First-principles data

| crystal | space group | system | theory | remark | result |
|---|---|---|---|---|---|
| benzotriazole adsorbed on TiN(111), with a full layer of O in the places of the next N | - | molecularly adsorbed at 1.08 per nm² | r2SCAN+rVV10 | an idealized termination; a bond of the surface opens | deformation energy of the substrate 1.59 eV; distortion energy of the adsorbate, E$_{dist}$,ads 0.10 eV; interaction energy between the deformed adsorbate and the deformed surface -2.55 eV; nonlocal correlation contribution to the adsorption energy (dispersion) -0.44 eV |
| HfF4(100) | - | ligand transfer F* + SOCl2 → Cl* + SOFCl, which hands Cl to a top Hf atom (originally bonded to 6 F), 1.52 nm² cell | transition-state theory on HSE06-D3(BJ)//r2SCAN+rVV10 | r2SCAN+rVV10 missed its lab check on barriers; a higher saddle may lie on the way; a lower path may exist; the products lie above the transition state | log10(rate/s⁻¹) per free site, from the gas at 1 Torr and 150 °C -3.0; log10(rate/s⁻¹) per free site, from the gas at 1 Torr and 250 °C -2.3; log10(rate/s⁻¹) per free site, from the gas at 1 Torr and 350 °C -1.9; log10 of the rate constant (s⁻¹) from the adsorbed state at 150 °C -2.7; log10 of the rate constant (s⁻¹) from the adsorbed state at 250 °C 0.3; log10 of the rate constant (s⁻¹) from the adsorbed state at 350 °C 2.4 |
| hexagonal Pd$_2$Si | P-62m | 0.2 at% Si above stoichiometry | RPBE + transition-state theory with r2SCAN vibrations | the same calculation in r2SCAN missed its lab check on diffusion in compounds; the crystal distorts easily, so it may depend on the cell; a lower path may exist | activation energy for net-transport (non-tracer) diffusion of Pd along the c axis at 300 °C 1.30 eV |
| bare W(110) | - | reaction MoCl5 → MoCl4* + Cl* at a full inhibitor layer of benzotriazole (bound by benzotriazole → C6H5N3*; 2.0 per nm²), 1.48 nm² cell, gas at 10 Pa | transition-state theory on rev-vdW-DF2//r2SCAN+rVV10 | not checked against measurements; an unconfirmed saddle; the inhibitors move aside, over an unknown barrier; with estimated vibrations | log10 of the reaction probability per surface collision at 400 °C 0.0 |